DFT results

BaVF6 (space group #166) by DFT-PBEsol → incompressibility 57 GPa
Cd2SnO4 (space group Pbam), +2.4% biaxial strain in the (100) plane, other dimensions held by DFT-PBEsol → theoretical smallest valence-to-conduction band gap at the same k-point 0.349 eV
MgYLa2O (space group #123) by SCAN → electronic density of states near the Fermi level (within about 0.2 eV) 0.827 states/eV per atom
BaScAgSe3 (space group Cmcm), on the lattice of BaYAgSe3 by DD-RSH-CAM → theoretical smallest valence-to-conduction band gap at the same k-point 2.576 eV
Zn2Cd2SeS3 (space group P1) by r2SCAN+rVV10 → formation energy from the elements -0.80 eV/atom
chalcopyrite silver aluminum telluride, under 4 GPa by MN12-SX → theoretical band-gap energy 2.46 eV [expt.: AgAlTe2 (I-42d) at ambient pressure: band gap 2.27 eV]
AlN (aluminum nitride) (space group #136), under 12 GPa by DFT-HSE06 → theoretical band-gap energy 5.60 eV [expt.: AlN (phase not stated) at ambient pressure: band gap 6.2 eV (298 K, second group's measurement, ±0.1 eV, optical absorption)]
AgCuIn (space group I4mm) by MS-PBEl → atomic volume 16.7 A^3/atom
Sr2SnPbSi (space group #6) by DFT-HSE06 → electronic density of states near the Fermi level (within about 0.2 eV) 0.293 states/eV per atom, shear modulus (VRH average) 14.20 GPa, Young's modulus (Voigt–Reuss–Hill average) 37.29 GPa, Poisson's ratio from the Hill-averaged bulk and shear moduli 0.314, longitudinal sound speed in the polycrystalline material 3.056 km s⁻¹, shear sound speed (polycrystalline) 1.593 km s⁻¹
BaAgAsSe3 (space group #11) by DFT-r2SCAN (remark: doubtful: the gap is so narrow that the bands may be inverted) → hole effective mass mh* harmonically averaged over directions 0.672 mₑ
2H-tungsten diselenide by rVV10 → theoretical smallest valence-to-conduction band gap at the same k-point 1.399 eV [expt.: smallest direct gap 1.78 eV (2H, single crystal, 117 K, A exciton series limit, n = 2 to 5, thickness above 200 nm, exciton absorption series)]
SbAsN6 (space group R3) by DFT-PBEsol (remark: doubtful) → average high-frequency dielectric constant 10.63, long-wavelength index of refraction (isotropic average) 3.261
SrIr3Ga2 (space group #191) by PET-OMAD-S (machine-learned potential) → lowest zone-center optical phonon frequency (negative if imaginary) 33.06 cm^-1
InGaAlAs3 (space group #8) by DFT-PBEsol → formation energy from the elements -0.31 eV/atom
LaZnSi (space group P-6m2), +2% biaxial strain in the (0001) plane by DFT-PBEsol (remark: without LO-TO splitting) → highest optical phonon frequency at Γ 298 cm^-1
hexagonal tungsten carbide, applied [0001]–[11-20] shear of +2.25% by DFT-PBEsol → electronic density of states near the Fermi level (within about 0.2 eV) 0.148 states/eV per atom, strain energy per atom 5.236 meV per atom, shear component of the stress tensor 7.232 GPa
Cd2MnS3 (space group #186), in the Cd2ZnS3 lattice by vdW-DF-cx → largest on-site spin moment 4.605 μB
Ba2Bi3 (space group #71), under biaxial strain of +2% in the (001) plane, other dimensions fixed by DFT (LDA) → electronic density of states near the Fermi level (within about 0.2 eV) 0.517 states/eV per atom
LiAuO2 (space group #12) by TASK → hole effective mass mh* harmonically averaged over directions 1.744 mₑ, optical transition energy (median) 6.331 eV
Zr4PtZn (space group #65) by PET-OMAD-S (machine-learned potential) → incompressibility 118 GPa
Cd2TeS (space group #115) by WC (remark: doubtful: it includes the strain energy of another functional's geometry) → formation energy referenced to the F-43m phases of CdTe and CdS 38.07 meV per atom
ScZr3 (space group #187) by DFT-HSE06 → incompressibility 85 GPa
Bi3SbSe6 (space group #6) by rVV10 → formation energy from the elements -0.35 eV/atom
Sr3Bi2Se6 (space group R-3m), -0.5% uniaxial strain along [1-100] by r2SCAN+D3(BJ) (remark: without LO-TO splitting) → highest optical phonon frequency at Γ 204 cm^-1